Simulation summary

| Crystal | Symmetry | Case | Theory | Remark | Result |
|---|---|---|---|---|---|
| chalcopyrite As$_{2}$BeGe | - | - | DFT (r2SCAN) | - | bulk modulus 77 GPa |
| wurtz-stannite Cu$_{2}$HgSe$_{4}$Si | - | substitutional Ge on the Si site (Ge$_{\mathrm{Si}}$), 1/4 substitution | PET-MAD-S 1.6+D3(BJ) (machine-learned potential) | - | substitution energy 0.50 eV |
| Ge2SnF8 | - | neutral F vacancy (site 1 of 3) in a sheet, 33-atom cell, from the pure elements | r2SCAN+rVV10 | - | defect formation enthalpy ΔH$_{f}$ 4.39 eV |
| AuIn$_{4}$Pd$_{5}$ | #123 | - | DFT-PBEsol | - | electronic DOS in a window of about ±0.4 eV centered on the Fermi energy 0.338 states/eV per atom |
| Pt9NiSi5 | I-4m2 | neutral Pt vacancy (site 1 of 5), 30-atom cell | DFT (r2SCAN) | - | electronic DOS in a window of about ±0.4 eV centered on the Fermi energy 0.322 states/eV per atom |
| HgPb$_{2}$Se$_{8}$Sn$_{4}$Zn | #12 | - | DFT-PBEsol | - | ΔE$_{f}$ -0.38 eV atom⁻¹ |
| Al$_{4}$CN$_{3}$Zr$_{8}$ | #164 | substitutional Pb on the Al site (Pb$_{\mathrm{Al}}$) (site 2 of 2), 1/12 substitution | v2-sregTM | - | electronic DOS in a window of about ±0.4 eV centered on the Fermi energy 0.383 states/eV per atom |
| Br$_{3}$FeTl (001) | #62 | 7.5-Å-thick slab | hybrid DFT (HSE06) | - | valence band maximum below the vacuum level 6.48 eV |
| Cu$_{2}$MgS$_{2}$SiTe$_{2}$ | #42 | - | LAK | doubtful: it includes the strain energy of another functional's geometry | ΔE$_{f}$ -0.55 eV atom⁻¹ |
| Rb2MgZnF6 | P4/mmm | neutral Mg interstitial, 30-atom cell, from the pure elements | SOGGA | doubtful: it includes the strain energy of another functional's geometry | defect formation enthalpy ΔH$_{f}$ 1.48 eV |
| Ge$_{2}$HgS$_{2}$ (11$\bar{2}$0) | #166 | 3.6-Å-thick slab | DFT-PBEsol | - | valence band maximum below the vacuum level 4.74 eV |
| La$_{4}$PtS$_{2}$Se | #10 | neutral S vacancy (V$_{\mathrm{S}}$) (site 1 of 2), periodic cell with 32 atoms | hybrid DFT (HSE06) | - | electronic DOS in a window of about ±0.4 eV centered on the Fermi energy 0.560 states/eV per atom |
| YCoGa | P-62m | (10-10) surface, 17.9 Å film | HSE12s | - | electron work function 3.00 eV |
| Cu$_{2}$InSn | #59 | - | hybrid DFT (HSE06) | - | theoretical band gap E$_{g}$ 0.00 eV |
| CuNbSe$_{3}$ | #148 | - | DFT (r2SCAN) | - | cell volume per atom 20.8 Å³ per atom |
| Mg6La2Si3 | P31m | neutral Si-on-Mg antisite (7-fold site), 66-atom cell | DFT (r2SCAN) | - | mean outward relaxation of the nearest neighbours around the defect -0.070 angstrom; maximum atomic displacement in the host lattice 0.194 angstrom |
| As$_{2}$Ni$_{7}$Ta (100) | #139 | 3.7-Å-thick slab | DFT (r2SCAN) | - | average distance from each atom to its closest neighbor 2.314 angstrom; film thickness (nucleus to nucleus) 1.935 angstrom; shortest interatomic distance 2.238 angstrom |
| Sr2Pd2Ga | - | (100) film, about 10 Å thick (on the ordered crystal's own axes), with Ca for the outermost Sr | DFT (r2SCAN) | - | electron work function 3.12 eV |
| CoCuNi$_{2}$ (110) | #123 | 7.0-Å-thick slab | HSE12s | doubtful: the cells may be in different spin or electronic states, so their differences needn't come from the stated change | net spin moment 1.00 Bohr magnetons per atom |
| scheelite LuNbO$_{4}$ (001) | #88 | 8.1-Å-thick slab | MACE-MPA-0 (machine-learned potential) | - | γ$_{surf}$ 0.78 J m⁻² |
| GaNi$_{4}$Ta (010) | #12 | 11.7-Å-thick slab | PET-OMat-S (machine-learned potential) | - | γ$_{surf}$ 2.16 J m⁻² |
| Fr$_{2}$MgS$_{2}$ | #72 | - | hybrid DFT (HSE06) | - | a 7.573 angstrom; b 14.17 angstrom; unit cell dimension c 6.577 angstrom; density 5.030 g/cm3; average distance from each atom to its closest neighbor 2.933 angstrom; average bond length from S to its 2 closest atoms 2.482 angstrom |
| Ti2BrI5 | Amm2 | - | DFT (LDA) | - | largest local spin magnetic moment μ$_{spin}$ 0.496 Bohr magnetons |
| HSe$_{2}$V | - | neutral vanadium vacancy (Vac$_{\mathrm{V}}$) in a sheet, periodic cell with 48 atoms | DFT (LDA) | - | theoretical largest gap near E$_{F}$ 0.693 eV; theoretical HOMO-LUMO energy gap ΔE$_{HL}$ 0.000 eV |
| As$_{2}$BaGe$_{2}$ | #105 | substitutional Se on the As site (Se$_{\mathrm{As}}$), 1/16 substitution | MACE-MPA-0 (machine-learned potential) | - | substitution energy -0.78 eV |
| Hf2S3Te | Pm | sheet, 1 layer | r2SCAN+rVV10 | - | valence band maximum below the vacuum level 5.17 eV |
| BaO$_{3}$Ti | #20 | substitutional Gd on the Ba site (Gd$_{\mathrm{Ba}}$) (site 1 of 2), 1/6 substitution | DFT-PBEsol | - | a 5.692 angstrom; b 9.799 angstrom; unit cell dimension c 13.84 angstrom; lattice volume change on a per-atom basis -1.201 % |
| Nb3TeCl7 | P-3m1 | sheet, 2 layers | HSE06+D3(BJ) | doubtful: the result may have an error that comes from the set-up or the analysis | electron effective mass 2.10 m₀ |
| Ga$_{5}$RuY | #123 | substitutional Ag on the Ru site (Ag$_{\mathrm{Ru}}$), 1/4 substitution | DFT (r2SCAN) | - | a 4.321 angstrom; unit cell dimension c 6.848 angstrom; ⟨d⟩ from the doped site to its 8 NNs 2.615 angstrom; lattice volume change on a per-atom basis 1.433 % |
| Ga$_{2}$La$_{3}$Rh$_{4}$ (010) | #12 | 4.2-Å-thick slab | DFT (r2SCAN) | - | average distance from each atom to its closest neighbor 2.506 angstrom; film thickness (nucleus to nucleus) 2.765 angstrom; shortest interatomic distance 2.390 angstrom |
| VMo3Ru12 | Imm2 | - | PET-OMAD-S (machine-learned potential) | - | cell volume per atom 13.6 Å³ per atom |
| FeIr$_{4}$Zn | - | slab model of the (110) surface, about 8 Å thick, with cobalt in place of the outermost iron | DFT-PBEsol | - | average distance from each atom to its closest neighbor 2.540 angstrom; vertical distance between the top and bottom atoms 6.129 angstrom; substituent–host nearest-neighbor distance in the film 2.470 angstrom |